CuNi (space group Pm-3m); PBE (remark: doubtful: it includes the strain energy of another functional's geometry); relative energy vs. the P-6m2 polymorph: 47.57 meV per atom
w-BN (space group P63mc); MACE-MPA-0 (machine-learned potential) (remark: doubtful: it includes the strain energy of another functional's geometry); relative energy vs. the P-6m2 polymorph: 86.31 meV per atom
AgYO₂ (space group P-6m2), started as P3m1; MACE-MPA-0 (machine-learned potential); relative energy vs. the P-6m2 polymorph: 0.00 meV per atom
chalcopyrite BeSiN2 (space group I-42d); PBE; relative energy vs. the P-6m2 polymorph: -1085 meV per atom
GaTe (space group P63/mmc); LDA (remark: doubtful: it includes the strain energy of another functional's geometry); relative energy vs. the P-6m2 polymorph: 172.7 meV per atom
CsCl-type CoTi; WC (remark: doubtful: it includes the strain energy of another functional's geometry); relative energy vs. the P-6m2 polymorph: -373.8 meV per atom
ordered In₀.₅Ga₀.₅N (space group I-42d); GFN1-xTB (tight binding); relative energy vs. the P-6m2 polymorph: -246.4 meV per atom
indium monosulfide (space group P6₃/mmc); PET-OMAD-S (machine-learned potential) (remark: doubtful: it includes the strain energy of another functional's geometry); relative energy vs. the P-6m2 polymorph: -1.40 meV per atom